DFT results

r²SCAN+rVV10 predicts that Ga/Gd co-doped zinc-blende AlN (8.33% Ga and 8.33% Gd, as fractions of cation sites) (stress-free, one quasi-random Al40Ga4Gd4N48 cell) has a CN_eff(Al) of 4.0, a mean bond length around Al of 1.901 Å, a CN_eff(Gd) of 4.0, a mean bond length around Gd of 2.210 Å, a CN_eff(Ga) of 4.0 and a mean bond length around Ga of 1.961 Å.
r²SCAN+rVV10 predicts that zinc blende Al0.75Sc0.25N with Zn on 2.08% of the cation sites and Hf on 2.08% of the cation sites (stress-free, one quasi-random Al34Sc12HfZnN48 cell) has a CN_eff(Al) of 4.0, a mean bond length around Al of 1.907 Å, a CN_eff(Sc) of 4.0, a mean bond length around Sc of 2.067 Å, a CN_eff(Zn) of 4.0 and a mean bond length around Zn of 2.036 Å.
r²SCAN+rVV10 predicts that wurtzite AlN with Mg on 8.33% of the cation sites and Zr on 8.33% of the cation sites ((0001) film at +3% biaxial strain, one quasi-random Al40Mg4Zr4N48 cell) has a CN_eff(Al) of 4.0.